First-principles data

wurtzite GaN in P63mc, B on Ga's site next to P on N's site, charge 0, Cs symmetry, local vibrational mode: the 7th highest of 7, mostly of atoms other than the defect's B, in a phonon gap | DFT-r2SCAN | fractional contribution to the mode kinetic energy from a P neighbour 1.96 Å away from the B of the defect 0.50 | squared amplitude of the normalised mass-weighted eigenvector on a nearby Ga atom (highest value among 3 such atoms) 0.08 | normalized kinetic energy distribution (KED) weight of the Ga atom contributing 2nd most to the mode out of 3 nearby 0.08 | proportion of the vibrational mode's kinetic energy localised on the boron of the defect 0.08 | squared amplitude of the normalized mass-weighted eigenvector on a nearby Ga atom (3rd largest value among 3 such atoms) 0.07 | fractional contribution to the kinetic energy of the mode from one nitrogen atom located 1.65 Å from the defect boron 0.03
gallium arsenide, Zn$_\text{Ga}$–Li$_\text{i}$ pair, charge 0, C2v symmetry, local vibrational mode: the 3rd highest of 3 | DFT-r2SCAN | proportion of the vibrational mode's kinetic energy localised on the lithium of the defect 0.85 | fractional contribution to the kinetic energy of the mode from one arsenic atom located 2.53 Å from the defect lithium 0.05 | fractional contribution to the kinetic energy of the mode from one arsenic atom located 2.52 Å from the defect lithium 0.04 | vibration angle of the defect's Li atom from a ⟨110⟩ direction 8 degrees
indium phosphide, N$_\text{P}$–Si$_\text{In}$ pair, charge +1, C3v symmetry, local vibrational mode: the 5th highest of 6, in a phonon gap | DFT-r2SCAN | proportion of the vibrational mode's kinetic energy localised on the silicon of the defect 0.27 | maximum kinetic energy distribution (KED) fraction among the 3 phosphorus atoms 2.37 Å from the defect's silicon 0.16 | fraction of the mode's kinetic energy on a P atom 2.37 Å from the defect's Si atom (2nd largest fraction among 3 such atoms) 0.13 | fraction of the mode's kinetic energy on a P atom 2.37 Å from the defect's Si atom (3rd largest fraction among 3 such atoms) 0.13 | proportion of the vibrational mode's kinetic energy localised on the nitrogen of the defect 0.12 | fraction of the mode's kinetic energy on an In atom 2.42 Å from the defect's N (larger fraction of 2 such atoms) 0.02
hexagonal La2O3 in P-3m1, Si on La's site next to interstitial H, charge +2, C1 but nearly Cs symmetry, local vibrational mode: the 2nd highest of 7 | DFT-r2SCAN (remark: may depend on the cell's size and k-points) | proportion of the vibrational mode's kinetic energy localised on the silicon of the defect 0.46 | fraction of the mode's kinetic energy on an O atom 1.65 Å from the defect's Si (largest fraction among 3 such atoms) 0.29 | KE(O)/KE(mode) for O at 1.65 Å from defect Si (2nd highest ratio of 3 such atoms) 0.15 | proportion of the vibrational mode's kinetic energy localised on the hydrogen of the defect 0.05 | fraction of the mode's kinetic energy on an O atom 1.65 Å from the defect's Si (3rd largest fraction among 3 such atoms) 0.04 | angle between the c axis and the displacement of the defect Si atom 85 degrees
germanium, S$_\text{Ge}$–O$_\text{i}$ pair, at the measured lattice, charge +1, Cs symmetry, local vibrational mode: the 2nd highest of 3 | DFT-r2SCAN (remark: the cell may be too small) | proportion of the vibrational mode's kinetic energy localised on the oxygen of the defect 0.59 | fractional contribution to the mode kinetic energy from a Ge neighbour 1.76 Å away from the O of the defect 0.20 | fractional contribution to the mode kinetic energy from a Ge neighbour 1.80 Å away from the O of the defect 0.20 | vibration angle of the defect's O atom from a ⟨111⟩ direction 14 degrees